Computed values

We ran r²SCAN+rVV10 on AlSb (110) covered by Sn (100) (remark: this method failed a lab check: work of separation) and found that its work per unit area to separate the interface into two free surfaces is 0.74 J/m². When Fm-3m CaF2(111) on Cmcm KCuO2(010) is calculated with r²SCAN+rVV10, the work per unit area to separate the interface into two free surfaces is 0.16 J/m², the shortest distance across the interface is 2.68 Å and the potential step due to the interface dipole is 0.33 eV. We ran a dielectric-dependent hybrid + SOC on KTa0.25Sb0.75O3/PbTi0.25Ge0.75O3 on LSAT(001) (remark: this method failed a lab check: barrier for electrons) and found that its ΔEc (second layer relative to the first layer) is 0.547 eV. When the ZrSiSe/ML arsenene junction is calculated with r²SCAN+rVV10, the work of separation without relaxation is 0.261 J/m², the equilibrium interlayer distance deq is 3.409 Å, the contact work function is 4.888 eV and the vacuum level change (sheet-covered minus bare surface) is 0.065 eV. When Ca2SnO4 (101) covered by BeS (110) is calculated with r²SCAN+rVV10, the work per unit area to separate the interface into two free surfaces is 1.08 J/m², the shortest distance across the interface is 1.58 Å and the potential step due to the interface dipole is 2.19 eV. We ran r²SCAN+rVV10 on Ag (111) covered by ScAl3N4 (010) (remark: an idealized interface; this method failed its lab check) and found that its inverse interfacial capacitance density including ionic relaxation is -1.0 m²/F and its interface contribution to EOT (relaxed ions) is -0.4 Å. We ran r²SCAN+rVV10 on Cs2HgO2 (001) covered by Mo2N (001) (remark: this method failed a lab check: work of separation) and found that its work per unit area to separate the interface into two free surfaces is 1.80 J/m². In the lab, Pt on C (graphite) shows a work of adhesion of 1.83 J/m² (2073 K, liquid metal, contact angle). When Pt (111) on C (110) (diamond type) is calculated with r²SCAN+rVV10 (remark: this method failed its lab check), the reversible work per unit area to separate the interface into two free surfaces is 4.23 J/m², the work of adhesion (limited to the metal's work of cohesion) is 4.20 J/m² and the Young–Dupré contact angle is 0 °.